Q: What does HSE06 on r²SCAN geometries give for an O atom (bonded to 2 In and 1 Ga at 1.86 to 2.21 Å) in low-density amorphous InGaZnO4 (4.75 g/cm³) (quenched sample no. 8, free of defects) (remark: such values missed their lab check; a learned potential made the glass)?
A: The oxygen-17 quadrupolar coupling C_Q is 5.29 MHz.